{"formula": "Se6Sn2V", "sg": "P-3m1, no. 164", "xc": "PBE+D3(BJ)", "total magnetic moment per atom [μB/atom]": 0.1}
{"formula": "C2In2Mn3Re3", "sg": "P4mm, no. 99", "case": "(110) biaxial strain, ε = -0.5%", "xc": "GGA-PBEsol", "remark": "not the ground state", "volume per atom [Å³/atom]": 13}
{"formula": "CSiSn2", "sg": "P-4m2, no. 115", "xc": "TPSS", "formation energy per atom [eV per atom]": 0.6}
{"formula": "Be2Cd4SeTe5", "sg": "Pmm2, no. 25", "xc": "GGA-PBEsol", "m_h* (harmonic average over directions) [m_0]": 0.216, "VRH shear modulus G [GPa]": 18.91, "aggregate Young's modulus Y (VRH) [GPa]": 50.21, "ν (Hill average)": 0.328, "speed of sound (longitudinal, polycrystalline) [km/s]": 3.604}
{"formula": "Al4AsP3", "sg": "I-42m, no. 121", "xc": "PET-OMAD-S (machine-learned potential)", "wavenumber of the lowest-lying optical phonon at the Brillouin zone centre (negative if imaginary) [cm⁻¹]": 115.8}
{"formula": "MoS4Ta", "case": "2D sheet", "xc": "GGA-PBE", "mean nearest-neighbour (NN) spacing [Å]": 2.436, "distance between the outermost atomic planes [Å]": 3.123, "a [Å]": 3.275, "lattice constant b [Å]": 5.682, "mean distance d_avg of the 6 nearest atoms from the Ta site [Å]": 2.461}
{"formula": "Li4NiHg2Sn", "sg": "R3m", "case": "+1.6% uniaxial strain along [0001], other dimensions held", "xc": "GGA-PBEsol", "theoretical band gap [eV]": 0.0}
{"formula": "GaS6Ti2Tl", "sg": "Pmm2, no. 25", "case": "(001) biaxial strain, ε = -0.8%", "xc": "GGA-PBEsol", "remark": "doubtful", "lattice constant b [Å]": 9.341, "c lattice constant [Å]": 5.214, "mean nearest-neighbour (NN) spacing [Å]": 2.325, "shortest Ti–neighbor distance in the first coordination shell [Å]": 2.123, "maximum first-shell Ti–neighbour separation r_max [Å]": 2.572}